First-principles data

* isolated slab with 3 metal-atom layers built from bulk P21/c HfO₂ in the (-111) orientation, bare: HSE06 on r2SCAN+rVV10 geometries (remark: this method missed its lab check; the k-mesh can miss a band edge) ionisation energy (from the bulk band edge, mean of both faces) 7.97 eV
* slab model of the tetragonal ZrO₂ (112) surface (P42/nmc, free-standing, 8 cation layers), indexed on a 3.6 × 3.6 × 5.2 Å cell, with 1 × (3 O replaced by 2 N) on each face per 37 Å² cell: r2SCAN+rVV10 (remark: the same calculation in HSE06 missed its lab check; it may have no barrier to the lower form; only metastable; the k-mesh can miss a band edge) ionisation energy (from the bulk band edge, face with the higher vacuum level) 6.13 eV, ionisation energy (from the bulk band edge, face with the lower vacuum level) 5.94 eV
* Pca2_1 Hf₀.₅Zr₀.₅O₂ (111) slab in vacuum (5 cation layers), polar axis c, Hf and Zr in alternate planes, with 1 × (O added as a peroxide) on each face per 45 Å² cell: r2SCAN+rVV10 (remark: not checked against measurements; the k-mesh can miss a band edge) ionisation energy (polarization's positive face) 5.06 eV, ionisation energy (polarization's negative face) 6.95 eV, electron affinity (polarization's positive face) 3.05 eV, electron affinity (polarization's negative face) 4.94 eV, computed band gap (counting any surface states) 2.02 eV